DFT results

With r2SCAN+rVV10, we obtain for PtIrS4 (C2/m) a resistivity–mean free path product along the worst axis of 36.0 ×10⁻¹⁶ Ω m².
Calculations on YRbSi$_2$O$_6$ (C2/c, #15) with r2SCAN shifted to the HSE06 gap yield a RI at 589 nm (26° from the c axis) of 1.66, an index of refraction for b-polarized light (589 nm) of 1.70 and a refractive index at 589 nm for light polarized at 37° to a of 1.70.
With DFT-r2SCAN, we obtain for In$_2$Zn$_2$Ba (P4/nmm, #129) a V$_{zz}$ at the Ba nucleus of 3.68 ×10²¹ V/m², a η of the EFG at Ba of 0.00, a magnitude of the Ba quadrupole coupling constant of 21.0 MHz and a highest ν$_{NQR}$(Ba) of 10.5 MHz.
Calculations on YRhZn3 (P21/m) with DFT-r2SCAN yield an Im ε$_{inter}$ at ħω = 3 eV of 14 and an Im ε$_{inter}$ at ħω = 5 eV of 6.5.
With r2SCAN+U+rVV10, we obtain for Fe$_2$AgKBr$_8$ (P-3, #147) an electron DOS effective mass of 13 m0, an effective DOS N$_c$ (T = 300 K) of 1.2e+21 cm^-3, an energy of the next same-spin conduction band above the lowest conduction band of 0.00 eV, an effective mass (holes) of 4.9 m0, a m*$_{DOS}$,h of 5.7 m0 and a N$_V$ (300 K) of 3.4e+20 cm^-3.
With DFT-r2SCAN, we obtain for AcCaAsH$_2$ (Cmcm, #63) a m$_e$* of 0.35 m0.
Calculations on BiBa$_3$KO$_6$ (R-3c, #167) with DFT-r2SCAN yield a computed smallest same-k valence-to-conduction gap with SOC of 2.39 eV.
Calculations on MnNaSb (P4/nmm, #129) with DFT-r2SCAN yield an electron DOS effective mass of 2.3 m0, an effective DOS N$_c$ (T = 300 K) of 8.7e+19 cm^-3, an energy of the next same-spin conduction band above the lowest conduction band of 0.00 eV, an effective mass (holes) of 0.63 m0, a m*$_{DOS}$,h of 2.4 m0 and a N$_V$ (300 K) of 9.1e+19 cm^-3.